DFT results

Ru(10-11) with adsorbed CH₃CH was studied in r2SCAN+rVV10//rev-vdW-DF2 (remark: the same calculation in rev-vdW-DF2 missed its lab check; some starts fell apart, so it may be short-lived), where its formation energy (against CH4(g) and H2(g)) equals 0.72 eV.
Within transition-state theory on rev-vdW-DF2//r2SCAN+rVV10, MoCl5 adsorbed on a full inhibitor layer of dichlorodimethylsilane (bound by SiMe2Cl2 → SiC2H6* + 2 Cl*; 2.0 per nm²) on clean (110) surface of tungsten (1.48 nm² cell, gas at 10 Pa) (remark: not checked against measurements; the inhibitors move aside, over an unknown barrier; with estimated vibrations) is found to have a log10 of the equilibrium fractional coverage by the intact molecule, ignoring reactions (400 °C) of 0.0.
Ruthenium diffusing by the vacancy mechanism in vanadium nitride in #187 (on N's site, paired with a vacancy of N) was studied in HSE06 on r2SCAN geometries (remark: not checked against measurements; an upper bound; a lower path may be missing; a hybrid on so coarse a k-mesh is unreliable in a metal; activation energies built on it missed their lab check), where its migration barrier (within the (001) plane) equals 3.41 eV.
GaRhY in #62 (r2SCAN structure, axes b < a < c) was studied in r2SCAN + spin-orbit coupling + Boltzmann transport with a constant relaxation time (remark: the same calculation in r2SCAN missed its lab check on Hall coefficients for a constant mean free path; so anisotropic that a polycrystal's value can lie far from the mean), where its ordinary weak-field Hall coefficient at 295 K (negative if electron-like) (field along a) equals 4.81 ×10⁻¹⁰ m³/C, its ordinary weak-field Hall coefficient at 295 K (negative if electron-like) (field along b) equals -7.01 ×10⁻¹⁰ m³/C, its ordinary weak-field Hall coefficient at 295 K (negative if electron-like) (field along c) equals 3.58 ×10⁻¹⁰ m³/C and its ordinary weak-field Hall coefficient at 295 K (negative if electron-like) (averaged over directions) equals 0.461 ×10⁻¹⁰ m³/C.
the fragmentation of adsorbed SiH₃Cl into adsorbed SiH₂Cl and one hydrogen adatom on the Si-terminated (111) face of C54 TiSi₂ precovered with chlorine at an areal density of 10.3 atoms/nm² (1.36 nm² cell) was studied in r2SCAN+rVV10//rev-vdW-DF2 (remark: the same calculation in rev-vdW-DF2 missed its lab check on clean surfaces' barriers; the surface itself rearranges; the layer rearranges into a lower form than its reference; the layer has a lower arrangement that the search missed; counts from the reactant's rearranged layer; the top may be too high, as its layer is in a higher form than the reactant's; may include a further rebuilding of the surface), where its activation barrier from the adsorbed reactant equals 1.46 eV.
aqueous-phase [Zr(C₂H₅NO₂)(OH)₂(H₂O)₄]2+ (distorted dodecahedral, singlet, ligand bound by 2 carboxyl O, protonated at amine N; ligand, in any protonation state: glycinate) was studied in B3LYP-D4/C-PCM with no outer waters, where its highest harmonic wavenumber equals 3827 cm-1.
Within ωB97M-V//ωB97X-D3(BJ), the gas-phase dissociation PbOCl2 → PbOCl + Cl (remark: not checked against measurements) is found to have a bond dissociation energy at 0 K of 1.56 eV.
the reaction SiHCH₃(a) → SiCH₃(a) + H(a) on RhSi(011) in the MnP structure with Si termination (axes b < a < c) was studied in harmonic transition-state theory on RPBE//rev-vdW-DF2, where its log10 of the forward rate constant in s⁻¹ (200 °C) equals 9.6, its log10 of the forward rate constant in s⁻¹ (300 °C) equals 10.2, its log10 of the forward rate constant in s⁻¹ (400 °C) equals 10.6 and its log10 of the backward rate constant in s⁻¹ (300 °C, per site at unit coverages) equals 8.2.
gaseous [Zn(SiMe3)2]2 was studied in PBE0-D3(BJ), where its dipole moment equals 0.00 D, its HOMO energy equals -5.83 eV, its computed HOMO-LUMO gap equals 4.07 eV, its zero-point energy equals 1171.2 kJ/mol, its standard entropy at 298 K equals 889 J/(mol K) and its harmonic wavenumber of the strongest infrared band equals 849 cm-1.
Within HISS, substitutional osmium on the hafnium site in monoclinic hafnia in #14 (net spin 2 μB at charge 0 and 1 μB at charge -1) (remark: such values missed their lab check) is found to have an emission width at 0 K (electron capture at charge 0) of 0.55 eV.
Within binary-encounter-Bethe (BEB) theory on Hartree-Fock orbitals with an ωB97M-V threshold, gaseous AlCl2(dmae) (name: dichloro(2-dimethylaminoethoxo)aluminium) (remark: not checked against measurements) is found to have a total electron-impact ionization cross section at 10 eV of 0.00478 Å², a total electron-impact ionization cross section at 12 eV of 0.272 Å², a total electron-impact ionization cross section at 15 eV of 2.10 Å², a total electron-impact ionization cross section at 20 eV of 6.55 Å², a total electron-impact ionization cross section at 30 eV of 13.6 Å² and a total electron-impact ionization cross section at 50 eV of 19.8 Å².
Within r2SCAN-D4//PBE0-D3(BJ), the gas-phase reaction AlMeCl2(PH3) → AlMeCl2 + PH3 (remark: this method missed its lab check) is found to have a bond dissociation enthalpy at 298 K of 63.9 kJ/mol.
The reaction Si-H + HCl → Si-Cl + H2 of one molecule with one Si-H bond in a-SiCN:H (39 at.% H, Si₃₆N₂₂C₂₈H₅₄) (mean over 3 typical bonds) was studied in r2SCAN+rVV10 (remark: this method missed its lab check on reaction energies; the glass is a bond-switching model), where its reaction energy (from the free gas and the empty glass, with the by-product removed to the gas, negative if favourable) equals -0.99 eV.
V_O–2F complex near the interface of a-SiO₂ on a-InGaZnO₄ (0.3 Å into the amorphous SiO2 from interface 1) was studied in HISS (remark: one site in one model; a nearby site is lower; a lower state of another sort isn't counted; not checked against measurements), where its binding energy (positive if bound) relative to 2 free F atoms (charge +2 before and after) equals 5.00 eV, its binding energy (positive if bound) relative to 2 free F atoms (Fermi level at the VBM of amorphous InGaZnO4) equals 5.00 eV and its binding energy (positive if bound) relative to 2 free F atoms (Fermi level at mid-gap of amorphous InGaZnO4) equals 6.95 eV.
Within r2SCAN, an O atom (bonded to 2 In and 1 Ga; 2.73 Å from the defect) at interstitial H (charge -1; as H on metal; nearest metals In at 2.0 Å, In at 2.0 Å, In at 2.5 Å, In at 3.0 Å and Zn at 3.1 Å) in amorphous indium gallium zinc oxide with an atomic ratio of In:Ga:Zn = 10:1:1 (remark: such values missed their lab check; a learned potential made the glass; usually not the lowest form at this charge) is found to have a quadrupole coupling C_Q of ¹⁷O of 4.75 MHz and a field-gradient asymmetry η of 0.55.
Carbon at an interstitial site in AlAu in #11 (cell with β = 92°) was studied in r2SCAN (remark: may depend on the cell's size), where its relaxation volume (240-site supercell) equals 10.8 Å³, its distance from the defect atom to the nearest Al atom equals 1.96 Å and its Bader charge of the C defect atom equals -2.30 e.